When HgK2Se4Sn (I-42m) is calculated with r²SCAN+rVV10, the EFG tensor eigenvalue V_zz for K is 1.58 ×10²¹ V/m², the EFG asymmetry (K) is 0.49, the K quadrupolar coupling constant C_Q (absolute value) is 2.30 MHz, the highest pure quadrupole resonance frequency of potassium is 1.19 MHz, the EFG tensor eigenvalue V_zz for Sn is -2.43 ×10²¹ V/m² and the EFG asymmetry (Sn) is 0.00.
When FeLi3Ni3O8 (P-1) is calculated with r²SCAN+U, the calculated band gap is 0.27 eV.
We ran r2SCAN on PdRu2Ta (P4/mmm) and found that its DOS at the Fermi level (SOC included) is 0.70 per eV per atom.
We ran r2SCAN on La2Rh3 (Cmce) and found that its Drude plasma frequency is 2.91 eV, its root mean square (RMS) electron velocity on the Fermi surface is 2.73 ×10⁵ m/s, its ρ_0λ product is 18.0 ×10⁻¹⁶ Ω m², its smallest principal plasma frequency is 1.91 eV, its maximum plasma frequency is 3.32 eV and its ρ_0λ along the best axis is 12.9 ×10⁻¹⁶ Ω m².
We ran r2SCAN on HfFe3Ge2 (P63/mmc) and found that its DOS at the Fermi level (SOC included) is 0.56 per eV per atom.
When aluminium monoselenide (C2/m) is calculated with r²SCAN+rVV10, the minimum aluminum–selenium bond distance d_min is 2.44 Å.
When Ir3Si5 (P21/c) is calculated with r2SCAN, the average atomic basin volume of iridium from Bader analysis is 21.7 Å3 and the average atomic basin volume of silicon from Bader analysis is 10.6 Å3.
When CuH2C10O4F12 (P-1) is calculated with r²SCAN+rVV10, the density of states effective mass for electrons is 20 m_0, the electron effective density of states (Nc) at 300 K is 2.2e+21 per cm³, the energy offset of the next same-spin conduction band is 0.82 eV, the separation between the spin-up and spin-down conduction band minima is 0.78 eV, the hole density-of-states effective mass is 19 m_0 and the effective DOS N_v (T = 300 K) is 2.1e+21 per cm³.
When cubic double perovskite BiBr6Cs2Cu is calculated with r²SCAN+rVV10, the highest pure quadrupole resonance frequency of bromine is 109 MHz.
We ran r2SCAN on ScMo6S8 (R-3) and found that its interband imaginary permittivity ε″ at 3 eV is 14 and its interband imaginary permittivity ε″ at 5 eV is 9.9.
We ran r2SCAN on LaPd9Sn2 (P4/mmm) and found that its mean atomic volume is 16.9 Å3/atom.
When CuF7TlZr (Cmcm) is calculated with r2SCAN, the minimum copper–fluorine bond distance d_min is 1.94 Å, the minimum zirconium–fluorine bond distance d_min is 2.02 Å and the minimum thallium–fluorine bond distance d_min is 2.82 Å.